Calculated properties

When a CrCS(100) slab in Pmn2<sub>1</sub> (5.8 Å film) is calculated with DFT (LDA) (remark: doubtful: the cells may differ in a second way, such as a distortion that only some of them made, so their differences needn't come from the stated change), the net spin moment is 0.32 μB per atom.
We ran BLYP on SnSi<sub>4</sub>CGe<sub>4</sub> in Cm and found that its mean density of states in a window of roughly ±0.4 eV centred on E<sub>F</sub> is 0.101 states/eV per atom.
When Pb substituting for Ga (site 1 of 5) in Ga5InN6 in P3m1 (1 in 15) is calculated with DFT-HSE06, the computed largest spacing between adjacent energy levels near the Fermi level is 0.541 eV and the computed HOMO-LUMO gap is 0.000 eV.
When a fcc ruthenium(110) slab (9.4 Å film) is calculated with EAM (force field), the γ<sub>surf</sub> is 2.90 J/m2.